Simulation summary

Compound; Symmetry; Case; Method; Remark; Result
monoclinic zirconium(IV) oxide; -; As_O center, O site surrounded by 3 Zr atoms averaging 2.09 Å away, m_tot(q = +1) = 0 μB, m_tot(q = 0) = 1 μB, q = +1 not in its ground-state configuration; HISS; "it has rearranged away from the named sites; a lower electronic state was found; one charge is never the lowest (negative U); the carrier changes its orbital on the way; the host also self-traps holes; such barriers missed their lab check, and real ones can be far lower"; Marcus barrier height for hole trapping at the defect with charge 0 0.92 eV
quartz (silicon(IV) oxide); P3_221; F_O–H_i center, spin magnetic moments of 1 and 0 μB in charge states +1 and 0, respectively; DFT-r2SCAN; "one charge is never the lowest (negative U); one vibration describes it poorly; from an extrapolated curve; such barriers missed their lab check, and real ones can be far lower"; "non-radiative electron-capture barrier by Marcus theory, starting from charge state +1 0.93 eV; classical barrier for hole capture at charge state 0 (configuration-coordinate diagram) 0.48 eV; Marcus barrier height for hole trapping at the defect with charge 0 0.52 eV"
bixbyite diindium trioxide; -; Na_In center, In sublattice position coordinated by 6 O atoms, mean separation 2.19 Å, total spin magnetization 1 μB (charge state +1), 0 μB (charge state 0); DFT-HSE06; "the same atoms are lower as another defect; the carrier changes its orbital on the way; from an extrapolated curve; such barriers missed their lab check, and real ones can be far lower"; non-radiative electron-capture barrier by Marcus theory, starting from charge state +1 0.33 eV
baddeleyite-type hafnium(IV) oxide; -; Sn_Hf–H_i center, spin magnetic moments of 1 and 0 μB in charge states -2 and -3, respectively; DFT-HSE06; "one charge is never the lowest (negative U); the pair isn't bound at some charges; the host also self-traps holes; such barriers missed their lab check, and real ones can be far lower"; Marcus barrier height for hole trapping at the defect with charge -3 2.06 eV
c-elemental silicon; -; Zn_Si–Zn_Si center, spin magnetic moments of 2 and 1 μB in charge states 0 and -1, respectively; DD-r2SCAN; "the spin is unsure; such barriers missed their lab check, and real ones can be far lower"; Marcus barrier height for hole trapping at the defect with charge -1 0.32 eV
monoclinic gallium sesquioxide; -; Mg_Ga–v_Ga center, Ga sites with 4 O at avg. 1.84 Å and 6 O at avg. 2.00 Å, spin moment 1 μB for charge +1 and 2 μB for charge 0, metastable state at charges +1 and 0; HISS; "the same atoms are lower as another defect; may be a broken-symmetry spin state; one charge is never the lowest (negative U); the pair isn't bound at some charges; the host also self-traps holes; such barriers missed their lab check, and real ones can be far lower"; Marcus barrier height for hole trapping at the defect with charge 0 0.02 eV
4H-carborundum; -; Al_Si–F_i center, at the h site of Si, total magnetic moment 1 μ_B for q = -1 and 0 μ_B for q = -2; DFT-r2SCAN; "one charge is never the lowest (negative U); the pair isn't bound at some charges; the carrier changes its orbital on the way; from an extrapolated curve; such barriers missed their lab check, and real ones can be far lower"; "non-radiative electron-capture barrier by Marcus theory, starting from charge state -1 0.34 eV; Marcus barrier height for hole trapping at the defect with charge -2 0.00 eV"
rutile TiO2; P42/mnm; Os on Ti's site, net spin 3 μB at charge +1 and 2 μB at charge 0; HISS; "depends on the cell's size; such barriers missed their lab check, and real ones can be far lower"; non-radiative electron-capture barrier by Marcus theory, starting from charge state +1 0.06 eV